Calculated properties

| Formula | Case | Method | Closest-contact distance between adsorbate H and surface H atoms not bonded to each other [Å] |
|---|---|---|---|
| SiMe4 adsorbed on β-Si3N4(0001) with 6.0 NH2 and 6.0 NH per nm² | molecular adsorbate, areal density 0.67 nm⁻² | r²SCAN+rVV10 | 2.33 |